Computed values

CrO [P42/mmc], (001)-plane biaxial strain: -0.8% by PBEsol → cell parameter a 2.802 Å, lattice constant c 5.469 Å, density ρ 5.260 g/cm3, mean distance to the closest neighbouring atom 1.958 Å, smallest first-neighbour distance of oxygen 1.958 Å, maximum first-shell bond length around oxygen 1.958 Å
CaK2H4 [I4/mmm] by LDA → E_form -0.44 eV per atom